Calculated properties

formula	symmetry	case	theory	remark	result
α-Al(100) on top of zircon-type HfSiO4(101), coincidence cell 3	-	-	r2SCAN+rVV10 with HSE06 band edges	this method failed a lab check: a barrier's change between two metals on one substrate	n-type Schottky barrier 2.97 eV; p-type Schottky barrier 4.32 eV
β-Al0.25Ga1.75O3/β-AlIn0.25Ga0.75O3 heterostructure, pseudomorphic on β-Al0.25Ga1.75O3(010)	-	-	a dielectric-dependent hybrid+SOC	-	conduction band offset Ec(β-AlIn0.25Ga0.75O3) − Ec(β-Al0.25Ga1.75O3) 0.357 eV; calculated band gap Eg of β-Al0.25Ga1.75O3 5.31 eV; calculated band gap Eg of β-AlIn0.25Ga0.75O3 5.80 eV
P63mc MoN(11-20) on P-6m2 ZrTe(10-11)	-	-	r2SCAN+rVV10	-	minimum distance across the interface d_min 2.06 angstrom
R-3 MgPdF6(0001) on R-3m SrNiF6(11-20)	-	-	r2SCAN+rVV10	-	work of separation 0.233 J m-2; minimum distance across the interface d_min 1.96 angstrom; interface dipole Δ 2.57 eV
Be2HfF8	P4/nnc	-	r2SCAN	-	ΔEf -3.74 eV atom⁻¹
cubic Ca(111)/cubic BAs(111)B interface	-	-	r2SCAN+rVV10	this method failed a lab check: work of separation	work of separation 2.24 J m-2
HoPtAl	Pnma	partner: Mg(0001)	r2SCAN+rVV10	-	work of adhesion to Mg(0001) (r2SCAN+rVV10) 1.82 J m-2; r2SCAN+rVV10 wetting ratio with Mg(0001) 1.29; excess energy per unit area of the interface with magnesium (0001) at the r²SCAN+rVV10 level 0.52 J m-2
NaCl-type InTe(111)/cubic MgAl2O4(111) interface	-	-	r2SCAN+rVV10	this method failed a lab check: work of separation	work of separation 1.71 J m-2
Zn on Si(001)	-	-	r2SCAN	-	γ_int 0.855 J m-2
C-type Lu2O3(110) deposited on cubic CdS(110)	-	-	r2SCAN+rVV10 with HSE06 band edges	-	valence band offset Ev(Lu2O3) − Ev(CdS) -0.898 eV; conduction band offset Ec(Lu2O3) − Ec(CdS) 2.71 eV
face-centered cubic Pt(110)/cubic SrTiO3(110) interface, coincidence cell 2	-	-	r2SCAN+rVV10	this method failed a lab check: work of separation	work of separation 1.67 J m-2
C2/m Pt3Si(110) on F-43m BeS(110)	-	-	r2SCAN+rVV10	this method failed a lab check: work of separation	work of separation 1.09 J m-2